Simulation summary

* surface reaction Al(N(CH3)2)3(a) → Al(N(CH3)2)2(a) + N(CH3)2(a) on Al/Ni-terminated NiAl(110) with a preadsorbed PF3 density of 3.7 nm⁻², supercell area of 1.64 nm²: harmonic transition-state theory on rev-vdW-DF2 (remark: this method missed its lab check on clean surfaces' barriers; may be too fast, as any rise to the separated fragments isn't counted) log10 γ (reaction probability per gas-phase collision with the surface, no blocking by the layer, 300 °C) -5.1
* the reaction Ir(EtCp)(cod)* → Ir(cyclo[CCH2CH2CHCHCH2CH2CH])(EtCp)* + H* on Ir(111) precovered with 5.6 CO per nm², 1.61 nm² cell, cod: 1,5-cyclooctadiene: harmonic transition-state theory on r²SCAN+rVV10//rev-vdW-DF2 (remark: the same calculation in rev-vdW-DF2 missed its lab check on clean surfaces' barriers; the barrier may be too high, as the path starts above the reactants' lowest state; any barrier to entering the layer is left out; may be too fast, as any rise to the separated fragments isn't counted) log10 γ (reaction probability per gas-phase collision with the surface, no blocking by the layer, 300 °C) 0.0
* elementary step Si3H8(ads) → SiH3SiHSiH3(ads) + H(ads) on CsCl-structured RuSi(110) terminated by both Ru and Si, at a trimethylenemethane precoverage of 2.1 nm⁻², 0.97 nm² cell, tmm: trimethylenemethane: harmonic transition-state theory on r²SCAN+rVV10//rev-vdW-DF2 (remark: the same calculation in rev-vdW-DF2 missed its lab check on clean surfaces' barriers; the barrier may be far too high, as the path may not begin at the reactant's lowest pose) log10 γ (reaction probability per gas-phase collision with the surface, no blocking by the layer, 300 °C) 0.0
* the reaction CH3CH2OH* → CH3CHOH* + H* on Mo(110) precovered with 2.7 CH2CHCH2 per nm², 1.12 nm² cell: harmonic transition-state theory on rev-vdW-DF2 (remark: this method missed its lab check on clean surfaces' barriers; any barrier to entering the layer is left out) log10 γ (reaction probability per gas-phase collision with the surface, no blocking by the layer, 300 °C) -3.3